Formula; Space group; Functional; Result
Y2FeAlC; P4/mmm; r²SCAN; "Vzz(Y) -14.3 ×10²¹ V/m²; yttrium electric field gradient (EFG) asymmetry parameter 0.35; Vzz(Fe) -10.0 ×10²¹ V/m²; iron electric field gradient (EFG) asymmetry parameter 0.00; Vzz(Al) 0.19 ×10²¹ V/m²; aluminum electric field gradient (EFG) asymmetry parameter 0.00"
Sr5Au2Ga; I4/mcm; r²SCAN; "worst-axis resistivity scaling figure of merit ρ0 × λ 40.8 ×10⁻¹⁶ Ω m²; transport spin polarisation 13 %"
LiSr2TcH6; P-3m1; r2SCAN + spin-orbit coupling; "SOC-induced valence-band spin splitting 0.00 meV; spin-splitting parameter α of the valence band 0.00 eV Å; CB spin splitting 0.00 meV; spin-splitting coefficient αCB 0.00 eV Å"
CdInPS; R3m; r2SCAN+rVV10; "ratio of bulk modulus to shear modulus 2.65; speed of sound (longitudinal) 4.58 km/s; transverse sound velocity 2.29 km/s; average speed of sound 2.57 km/s; ΘD 261 K; glass limit of κ_lat 0.59 W/mK"